Q: What does HISS give for the (001) surface of Ti2Ge (I4/mmm) (21.4 Å film)?
A: The average DOS within approximately ±0.2 eV of the Fermi level is 0.711 states/eV per atom.

Task: estimate the HSE result for the (100) InCuMg$_4$ surface (C2/c, no. 15) (7.6 Å thick film).
Answer: average DOS within approximately ±0.2 eV of the Fermi level 0.467 states/eV per atom

Q: What does HSE give for the (10-10) surface of Sc6RhAs2 (P-62m) (6.3 Å film)?
A: The average DOS within approximately ±0.2 eV of the Fermi level is 0.674 states/eV per atom.

Q: What does GGA-PBEsol give for Cr$_5$V$_3$ (P4/mmm, no. 123)?
A: The average DOS within approximately ±0.2 eV of the Fermi level is 0.598 states/eV per atom, the VRH shear modulus G is 93.04 GPa, the polycrystalline Young's modulus (Hill) is 248.4 GPa, the elastic stiffness c11 is 461.0 GPa, the elastic stiffness c12 is 152.4 GPa and the elastic stiffness c13 is 144.9 GPa.

Q: What does HSE give for the (100) InY$_4$Se$_3$ surface (I4/mmm, no. 139) (5.8 Å thick film) (remark: doubtful)?
A: The average DOS within approximately ±0.2 eV of the Fermi level is 0.407 states/eV per atom.

Task: estimate the r2SCAN+D4 result for the (100) AlAg$_4$ surface (I4/m, no. 87) (9.5 Å thick film) (remark: doubtful).
Answer: average DOS within approximately ±0.2 eV of the Fermi level 0.308 states/eV per atom

Q: What does HSE give for Al (aluminum) (R$\bar{3}$m, no. 166)?
A: The average DOS within approximately ±0.2 eV of the Fermi level is 0.363 states/eV per atom and the average Fermi velocity is 13.87 10⁵ m/s.

Q: What does GGA-PBEsol give for the (10-10) surface of Zr3Co2PtAl3 (P-62m) (12.0 Å film)?
A: The average DOS within approximately ±0.2 eV of the Fermi level is 0.763 states/eV per atom.

Q: What does GGA-PBEsol give for the (100) SnLaMg surface (P4/nmm, no. 129) (18.4 Å thick film)?
A: The average DOS within approximately ±0.2 eV of the Fermi level is 0.866 states/eV per atom.

Q: What does HSE give for the (101) Al$_4$Pd$_5$Mg surface (P4/mmm, no. 123) (8.9 Å thick film)?
A: The average DOS within approximately ±0.2 eV of the Fermi level is 0.301 states/eV per atom.

Task: estimate the HSE result for the (010) Co$_3$RbO$_6$ surface (C2/m, no. 12) (12.6 Å thick film).
Answer: average DOS within approximately ±0.2 eV of the Fermi level 0.080 states/eV per atom, spin polarisation of the electronic states near the Fermi level -100 % and max. atomic spin moment m$_s$ 2.140 Bohr magnetons

Q: What does r²SCAN give for Pt$_2$GdSi$_2$ (P4/nmm, no. 129)?
A: The average DOS within approximately ±0.2 eV of the Fermi level is 0.448 states/eV per atom, the spin polarisation of the electronic states near the Fermi level is -0.32 % and the max. atomic spin moment m$_s$ is 6.818 Bohr magnetons.

Q: What does r2SCAN+SOC give for YFeIrSi2 (I-4m2)?
A: The average DOS within approximately ±0.2 eV of the Fermi level is 0.414 states/eV per atom.

Q: What does DFT-LDA give for the (101) Ni$_3$Fe$_2$Mn surface (P4/mmm, no. 123) (4.8 Å thick film)?
A: The average DOS within approximately ±0.2 eV of the Fermi level is 1.097 states/eV per atom, the spin polarisation of the electronic states near the Fermi level is -41.97 % and the max. atomic spin moment m$_s$ is 3.302 Bohr magnetons.

Task: estimate the HISS result for the (100) ZrScTe surface (P4/nmm, no. 129) (12.2 Å thick film).
Answer: average DOS within approximately ±0.2 eV of the Fermi level 0.530 states/eV per atom

Task: estimate the HSE result for the (110) ZnRu$_2$W surface (P4/mmm, no. 123) (8.6 Å thick film).
Answer: average DOS within approximately ±0.2 eV of the Fermi level 0.471 states/eV per atom

Q: What does mTASK give for a (001) thin film of La$_5$P$_4$As (≈11-Å-thick layer, film plane {110} in the underlying cubic frame, outermost La exchanged for Sc)?
A: The average DOS within approximately ±0.2 eV of the Fermi level is 0.357 states/eV per atom.

Task: estimate the DFT-LDA result for the (110) surface of V2MoCr (Fm-3m) (6.3 Å film).
Answer: average DOS within approximately ±0.2 eV of the Fermi level 1.364 states/eV per atom

Q: What does HSE give for the (110) Zn$_4$Pt$_5$Fe surface (P4/mmm, no. 123) (7.9 Å thick film)?
A: The average DOS within approximately ±0.2 eV of the Fermi level is 0.220 states/eV per atom, the spin polarisation of the electronic states near the Fermi level is -4.43 % and the max. atomic spin moment m$_s$ is 3.542 Bohr magnetons.

Q: What does HSE give for a (110) film of Ti3V (about 11 Å thick, with Hf for the outermost Ti) (remark: doubtful: the average over energy may be far from the value at the Fermi level itself, and can even change the other way)?
A: The average DOS within approximately ±0.2 eV of the Fermi level is 0.684 states/eV per atom.

Task: estimate the r2SCAN+rVV10 result for the (100) AlCuCo surface (P2$_1$/m, no. 11) (15.4 Å thick film).
Answer: average DOS within approximately ±0.2 eV of the Fermi level 0.453 states/eV per atom, spin polarisation of the electronic states near the Fermi level -32.64 % and max. atomic spin moment m$_s$ 1.794 Bohr magnetons

Task: estimate the rev-vdW-DF2 result for a (110) film of Sr2Ir (about 8 Å thick, with Rh for the outermost Ir).
Answer: average DOS within approximately ±0.2 eV of the Fermi level 0.888 states/eV per atom

Q: What does GGA-PBEsol give for the (11$\bar{2}$0) GaPtSr surface (P$\bar{6}$m2, no. 187) (4.3 Å thick film) (remark: doubtful)?
A: The average DOS within approximately ±0.2 eV of the Fermi level is 0.490 states/eV per atom.

Task: estimate the r²SCAN result for the (110) CuAg$_3$La$_4$ surface (P4/mmm, no. 123) (10.5 Å thick film) (remark: doubtful).
Answer: average DOS within approximately ±0.2 eV of the Fermi level 0.905 states/eV per atom